Crystal; Symmetry; System; Method; Remark; Result
hydroxylated anatase TiO₂(001) surface (4.7 terminal OH/nm²); -; "surface O atom (bonded to 2 Ti, and to Cl of the adsorbate; 0.9 Å below the adsorbate-free surface's top heavy atom) beside intact adsorbed ClF3, coverage 0.78 per nm²"; r²SCAN+rVV10; "the real surface's full reconstruction is left out; partly dissociated, with a bond stretched by over 18%"; "min. O-Ti bond distance 1.96 Å; longest O-Ti bond distance 2.16 Å; d(O–Cl_ads) 1.77 Å"
OH-terminated α-cristobalite SiO₂(101) with 4.9 single Si-OH groups per nm²; -; loss peak (mostly the O-H stretch of weakly hydrogen-bonded OH bonded to Si) in the infrared difference spectrum (after less before, reacting groups only, field normal to the surface, 20 cm-1 line width) of the step O-MoOCl3* + H2S → O-MoOCl2(SH)* + HCl (earlier: MoOCl4 binds at O-H and loses Cl as HCl), 1.6 nm² cell; r²SCAN+rVV10; "such values missed their lab check in r2SCAN+rVV10; the product may have lower forms"; harmonic vibrational frequency 3789 1/cm
*HCHO → *HCO + *H on CH₂CHCH₂*-precovered Ru(0001), 2.9 CH₂CHCH₂* nm⁻²; -; 1.02 nm² cell; rev-vdW-DF2; "this method missed its lab check on clean surfaces' barriers; any barrier to entering the layer is left out"; transition-state level on the energy profile, with the gas-phase reactant as zero -1.34 eV
amorphous indium gallium zinc oxide with an atomic ratio of In:Ga:Zn = 3:2:1; -; "Zn atom (neighbours O at 1.87, 1.94, 2.05 and 2.14 Å; nearest metal Ga at 2.91 Å; 2.15 Å from the defect) at an O vacancy with one H 3.1 Å away (charge 0; as H on metal; the missing O was bonded to 2 In and 2 Ga; the metals nearest to the vacant site are Zn at 2.2 Å, In at 2.2 Å, In at 2.3 Å, In at 2.5 Å and Ga at 3.6 Å)"; HSE06 on r²SCAN geometries; "a learned potential made the glass; it may ionize in a larger cell; this form is never the stable one in HSE06"; "s-projected atomic spin population (PAW sphere) 0.005 electrons; p-projected spin density integrated over the atomic PAW sphere 0.007 electrons; d-orbital spin population in the atom's PAW sphere 0.010 electrons"
hexagonal Co; P6₃/mmc, #194; freestanding 0.79 nm thick membrane with (0001) surface orientation, made, 4 atomic layers, with 9.6 N atoms/nm² adsorbed in an ordered layer on the top face; RPBE on rescaled PBEsol geometries; not checked against measurements; energy of adsorption per nitrogen atom from 1/2 N₂, negative when bound, neglecting zero-point vibrations 0.39 eV
interstitial O near the interface of amorphous HfO2 on amorphous In2O3; -; 1.4 Å into the amorphous In2O3 from interface 1, bonded to 2 In + 1 O at charge +2, bonded to 4 In at charge -2; TASK; "one site in one model; not converged with the cell's size; its depth differs with its charge; the same calculation in HSE06 missed its lab check"; effective correlation energy U_eff at charge state 0 1.18 eV
monoclinic HfO₂; -; Hf-site Sc next to Hf-site Nb, in its lowest form at each charge; HSE; "the supercell may bias an open shell's anisotropy; not checked against measurements"; "biaxial strain coefficient of the formation energy ((001) plane, tensile strain positive) in charge state -1, Fermi energy at the valence-band maximum 2 meV/%; formation energy change per unit tensile strain under [100] uniaxial stress, q = -1, EF at the valence band maximum -30 meV/%"
the gas-phase ion-pair formation e⁻ + Mo(NCMe)2 → Mo(NCMe)⁻ + MeCN⁺ + e⁻; -; NCMe: acetonitrile; PBE0-D3(BJ)//ωB97X-D3(BJ); "not checked against measurements; a ground state's spin is unsure"; 0 K thermochemical limit for the reaction 12.98 eV
hexagonal NbSi₂; P6₂22, #180; Nb-site Cd, rich limits set by the pure elements or spontaneous vacancies, ignoring other compounds; optB86b-vdW on r²SCAN geometries; not checked against measurements; "Cd impurity formation energy in the Nb-rich limit, referenced to bulk Cd 4.22 eV; Cd impurity formation energy in the Si-rich limit, referenced to bulk Cd 2.62 eV"
unmodified rhodium (111); -; ordered monolayer of the thiol C12H10S (R-SH → RS* + ½ H2, R = biphenyl-4-yl), 4.6 molecules per nm², 2 per cell; r²SCAN+rVV10 on rev-vdW-DF2 geometries; "this kind of calculation missed its lab check; such changes were mostly too negative"; ΔΦ -2.23 eV
the gas-phase protolysis TiBr4 + CH3SH → Ti(CH3S)Br3 + HBr; -; -; ωB97M-V//ωB97X-D3(BJ); this method missed its lab check on transition metals' reaction enthalpies; "molar reaction enthalpy ΔrH at T = 298 K 42.6 kJ mol⁻¹; ΔrG(100 °C, 1 bar) 41.7 kJ mol⁻¹; ΔrG(200 °C, 1 bar) 41.7 kJ mol⁻¹; ΔrG(300 °C, 1 bar) 41.7 kJ mol⁻¹; ΔrG(400 °C, 1 bar) 41.6 kJ mol⁻¹"
O interstitial close to the Si(001)/SiO₂ interface; -; 0.4 Å into the Si from interface 1, bonded to 2 Si at charge +2, bonded to 2 Si at charge -2; HISS; "one site in one model; one charge is only metastable; includes a wider rearrangement of the stack; its rebonding leaves an atom further out short of a bond; the same calculation in HSE06 missed its lab check"; trap energy ET − EV for the -1/-2 transition, referenced to the Si valence band 1.64 eV